gaseous Ga(OEt), name: ethoxogallium by ωB97X-D3(BJ) → Hirshfeld charge on the Ga atom 0.28 e, Hirshfeld charge on the ethoxo ligand -0.28 e
gaseous GaH2F, name: fluorodihydridogallium by ωB97X-D3(BJ) → Hirshfeld charge on the Ga atom 0.54 e, Hirshfeld charge on each H atom -0.10 e, Hirshfeld charge on the F atom -0.33 e
gaseous GaMe(NH3)⁺, doublet, cation of: ammine(methyl)gallium by ωB97X-D3(BJ) → Hirshfeld charge on the Ga atom 0.59 e, Hirshfeld charge on the methyl ligand 0.02 e, Hirshfeld charge on the ammine ligand 0.39 e, Hirshfeld spin population on the Ga atom 0.69, Hirshfeld spin population on the methyl ligand 0.24, Hirshfeld spin population on the ammine ligand 0.07
gaseous GaH2(OEt)⁻, doublet, anion of: ethoxodihydridogallium by ωB97X-D3(BJ) → Hirshfeld charge on the Ga atom -0.09 e, Hirshfeld charge on each lone H on the central Ga -0.21 e, Hirshfeld charge on the ethoxo ligand -0.49 e, Hirshfeld spin population on the Ga atom 0.78, lowest Hirshfeld spin population on one lone H on the central Ga 0.06, highest Hirshfeld spin population on one lone H on the central Ga 0.07
gaseous GaO⁺, triplet, cation of: gallium monoxide by ωB97X-D3(BJ) → Hirshfeld charge on the Ga atom 1.01 e, Hirshfeld charge on the O atom -0.01 e, Hirshfeld spin population on the Ga atom 0.64, Hirshfeld spin population on the O atom 1.36